Calculated properties

| Crystal | System | Theory | Remark | Energy to remove a neutral H atom to infinity without relaxation [eV] |
|---|---|---|---|---|
| initially bare Mo(110), then modified (added H: 3.6 per nm²) | recoil ejection of H from the surface, kick along the outward normal to the H atom, which has 3 H-Mo bonds to the surface and is outermost, 0.84 nm² cell at 0 K | PBEsol on r²SCAN geometries | the same calculation in r2SCAN missed its lab check on differences between elements' cohesive energies | 3.28 |